- Ba2CaS3 (space group Immm, No. 71), keeping the Ba2SrS3 lattice: HSE06 calculated direct gap Eg,dir 3.298 eV
- BaSrMo2O8 (space group Pm, No. 6), -1.6% biaxial strain parallel to (100): HSE06 longest Mo bond length in the first coordination shell 1.776 Å, perpendicular strain ε⊥ along the (100) normal 2.383 %
- KMg4As3 (space group P4/mmm): PBEsol conduction-band effective mass 0.39 m_e
- Sn6SiO8 (space group F-43m, No. 216), under an applied pressure of 10 GPa: HISS calculated band gap 1.42 eV
- Zr3CuAl3Ge2 (space group P-62m, No. 189): r2SCAN volume per atom 17.0 Å³ per atom
- Nb3MoS8 (space group R3m, No. 160), +3% biaxial strain parallel to (0001): r2SCAN+D3(BJ) volume per atom 19.8 Å³ per atom
- TaNbBi2 (space group Pmm2): r2SCAN (remark: without LO-TO splitting) ω_max(Γ) 207 cm^-1
- YVN2 (space group P63/mmc): HSE06 B0 239 GPa
- ZrAuIn2 (space group P4/mmm): OFR2 electronic density of states near the Fermi level (within about 0.2 eV) 0.411 states/eV per atom, average Fermi velocity 5.811 10⁵ m/s
- Zr5NbN6 (space group P-6m2, No. 187): HSEsol electronic density of states near the Fermi level (within about 0.4 eV) 0.238 states/eV per atom
- KGaGeSeS3 (space group P1): PBEsol ε(0) 8.2
- Na4Be4AsP3 (space group Imm2): PBEsol B0 52 GPa
- InScTi2Ag2 (space group I4mm): optB88-vdW (remark: doubtful: it includes the strain energy of another functional's geometry) formation energy referenced to the P4/mmm phases of InSc3Ag2 and InTi3Ag2 36.15 meV/atom
- Al4Sb3As (space group Pm-3m, No. 221): r2SCAN (remark: doubtful) electronic density of states near the Fermi level (within about 0.4 eV) 0.444 states/eV per atom
- Ga7P3As2Sb2 (space group R3m, No. 160): PET-OMat-S (machine-learned potential) volume per atom 24.2 Å³ per atom
- MgRuCuSi (space group F-43m, No. 216): SevenNet-0 (machine-learned potential) volume per atom 13.2 Å³ per atom
- Mg2Zn2SnWO8 (space group C2/m, No. 12): HSE06 (remark: doubtful) calculated direct gap Eg,dir 1.292 eV
- Ti4WZn3 (space group P4/mmm, No. 123): PET-OMat-S (machine-learned potential) lowest optical-branch frequency at the BZ center (negative for an imaginary mode) 84.92 cm^-1
- CsRbInGaO4 (space group I-4, No. 82), under an applied pressure of 3 GPa: r2SCAN change in cell volume -4.952 %
- KScTi2O6 (space group Imm2): PBEsol (remark: doubtful) conduction-band effective mass 1.30 m_e
- Ca2In3GaTe8 (space group Pm, No. 6): PBEsol B0 29 GPa
- CoGa2Se4 (space group I-42m, No. 121): HSE06 volume per atom 24.2 Å³ per atom
- Zr2Tl (space group I4/mmm): optB88-vdW volume per atom 22.9 Å³ per atom
- NbWMo2Se8 (space group Pmm2, No. 25): r2SCAN electronic density of states near the Fermi level (within about 0.4 eV) 0.308 states/eV per atom